DFT results

gas-phase ion-pair formation e⁻ + n-C3F7OCF=CF2 → CF3CF2CFOCFCF2⁺ + F⁻ + e⁻, parent molecule: perfluoro(propyl vinyl ether) | ωB97M-V//ωB97X-D3(BJ) (remark: not checked against measurements) | thermochemical threshold energy at 0 K: 9.90 eV
the gas-phase dissociative ionization e⁻ + Mo(MeCp)(CO) → Mo(CO) + MeCp⁺ + 2 e⁻ | ωB97M-V//ωB97X-D3(BJ) (remark: not checked against measurements; a ground state's spin is unsure) | thermochemical threshold energy at 0 K: 12.09 eV
gas-phase ion-pair formation e⁻ + MoOCl(OEt) → MoO(OEt)⁺ + Cl⁻ + e⁻ | ωB97M-V//ωB97X-D3(BJ) (remark: not checked against measurements) | thermochemical threshold energy at 0 K: 8.29 eV
the gas-phase dissociative ionization e⁻ + LiF → Li⁺ + F + 2 e⁻ | B2GP-PLYP-D3(BJ)//ωB97X-D3(BJ) (remark: not checked against measurements) | thermochemical threshold energy at 0 K: 11.28 eV
F⁻ + NbFCl3⁺ ion-pair channel of gas-phase NbF2Cl3 under electron impact | r²SCAN-D4//ωB97X-D3(BJ) (remark: not checked against measurements) | thermochemical threshold energy at 0 K: 9.39 eV
I⁺ fragment ion production via e⁻ + GeH2I2 → GeH2I + I⁺ + 2e⁻ in the gas phase | r²SCAN-D4//ωB97X-D3(BJ) (remark: not checked against measurements) | thermochemical threshold energy at 0 K: 13.03 eV
gas-phase ion-pair formation e⁻ + NEtMe → C2H5⁻ + NMe⁺ (rearranged) + e⁻, parent molecule: ethylmethylaminyl radical | B2GP-PLYP-D3(BJ)//ωB97X-D3(BJ) (remark: not checked against measurements) | thermochemical threshold energy at 0 K: 10.96 eV
Cl⁻ + ZrCl3(NH3)⁺ ion-pair channel of gas-phase ZrCl4(NH3) under electron impact | B2GP-PLYP-D3(BJ)//ωB97X-D3(BJ) (remark: not checked against measurements) | thermochemical threshold energy at 0 K: 7.48 eV